Simulation summary

[PET-OMAD-S (machine-learned potential)] La1 Mg5 Y2 (#139): elastic constant C44 = 30.96 GPa, Poisson's ratio (Hill average) = 0.294, longitudinal speed of sound in a polycrystal = 4.212 km/s, transverse speed of sound in a polycrystal = 2.277 km/s, elastic Debye temperature = 254.2 K
[HSE] Pb1 S1 Sn1 Te1 (#11): lattice constant a = 7.560 Å, lattice constant b = 4.364 Å, lattice constant c = 7.659 Å, density = 6.789 g/cm³, mean distance to the nearest neighbour = 2.904 Å, β of the conventional cell = 109.9 °
[r²SCAN] Hf4 Mg1 Zr5 (#123), (110) slab, slab thickness = 8.9 Å: density of states within about 0.2 eV of the Fermi level = 1.160 states/eV per atom
[RPA@r²SCAN] PtTeSeS3 (P1) (remark: doubtful: it includes the strain energy of another functional's geometry): energy of mixing from PtTeSe4 and PtTeS4 in the C2/m structure = 3.869 meV/atom
[r²SCAN] Sc2GeSb2Te7 (P-3m1), Se substituting for Te (next to 3 Sc), 1 in 21: computed widest gap near the Fermi level = 0.326 eV, computed gap between filled and empty levels = 0.326 eV
[GGA-PBEsol] Ag15 Pt1 (#187), neutral Ag-site vacancy (site 2 of 5), supercell size: 32 atoms, chemical potential limit: Pt-rich: defect formation energy = 0.8 eV
[DFT-LDA] Al1 Ga3 Ni3 Pd1 (#146), neutral C interstitial, 32 atoms per supercell: density of states within about 0.4 eV of the Fermi level = 0.262 states/eV per atom
[HSE] Cu4 S6 Se1 Si2 Te1 Zn2 (#6): computed band gap = 1.6 eV
[SevenNet-l3i5 (machine-learned potential)] C3 Hf2 V2 (#12), (001) slab, slab thickness = 10.0 Å: surface energy = 2.3 J/m2
[r²SCAN] Co2V2O7 (C2/m), (110) surface, 9.8 Å film: computed band gap = 1.1 eV
[r²SCAN] Ga9 Sc2 Ti1 (#123), neutral Ga-site vacancy (site 2 of 4), 24-atom cell, μi = μi(pure element): defect formation energy = 0.6 eV
[DFT-LDA] Cu1 Ge1 Sr1 (#194), (11-20) slab, slab thickness = 4.1 Å: work function = 3.1 eV